DFT results

compound  symmetry  case  method  work function [eV]  experimental value
HfN (hafnium nitride)  P6_3/mmc  (10-10) surface plane, 8.1-Å-thick slab  GGA-PBEsol  3.86  HfN (Fm-3m): work function = 3.7 eV